Computed values

Calculations on the neutral nitrogen vacancy (V_N) in tungsten mononitride (WN) in P3m1 (36-atom cell, N-rich) with r2SCAN+D3(BJ) yield a formation energy of 1.71 eV.

With r2SCAN+D3(BJ), we obtain for a neutral As vacancy (site 2 of 5) in In8P3As5 in Pm (32-atom cell, from the pure elements) (remark: doubtful: it includes the strain energy of another functional's geometry) a formation energy of 2.88 eV.

With MACE-MPA-0 (machine-learned potential), we obtain for a neutral As-on-P antisite (site 3 of 5) in a sheet of Ge5SiAsP5 (36-atom cell, from the pure elements) a formation energy of -0.02 eV.

With DFT-PBE, we obtain for the neutral titanium vacancy (V_Ti) in ordered Zr0.5Ti0.5Si in Pmc21 (32-atom cell, from the pure elements) (remark: doubtful: it includes the strain energy of another functional's geometry) a formation energy of 3.42 eV.

Calculations on the neutral sulfur vacancy (V_S) in Sb2SSeI2 in Pmn21 (24-atom cell, from the pure elements) with PBE+D3(BJ) yield a formation energy of 1.58 eV.

With DFT-PBEsol, we obtain for the neutral titanium vacancy (V_Ti) in KLaTi2O6 in Amm2 (40-atom cell, from the pure elements) a formation energy of 14.78 eV.

With DFT (r2SCAN), we obtain for the neutral titanium vacancy (V_Ti) in titanium orthosilicate (TiSiO4) in C2/m (36-atom cell, from the pure elements) a formation energy of 13.11 eV.

Calculations on the neutral silicon vacancy (V_Si) (4-fold site) in ordered Ge0.5SiSn0.5C in P3m1 (24-atom cell, from the pure elements) with optB88-vdW (remark: doubtful: it includes the strain energy of another functional's geometry) yield a formation energy of 0.69 eV.